First-principles data

With DD-PBE0 on HSE06 geometries, we obtain for Cr substituting for Si (Cr_Si) in 4H-SiC (4H polytype, charge -1, spin 3/2, on the quasi-cubic site of Si, about Cs symmetry, nucleus: Si with 4 C at 1.86 to 1.90 Å, 3.05 Å from the atom with the most spin, mean of 2 alike) a Voronoi spin population of the atom of 0.006 electrons. Calculations on a substitutional B dopant neighboring a substitutional Ga dopant (B_Si–Ga_Si) in c-Si (charge -1, spin 1/2, about C3v symmetry, nucleus: Si with 4 Si at 2.36 Å, 6.47 Å from the atom with the most spin, mean of 3 alike) with PBEsol on HSE06 geometries (remark: probably depends on the cell's size) yield a Voronoi spin population of the atom of 0.010 electrons. With PBEsol on HSE06 geometries, we obtain for P substituting for Hf (P_Hf) in m-HfO₂ (charge 0, spin 1/2, about C1 symmetry, nucleus: Hf with 7 O at 2.03 to 2.23 Å, 3.44 Å from the atom with the most spin) (remark: this charge is never the stable one) a Voronoi spin population of the atom of 0.009 electrons.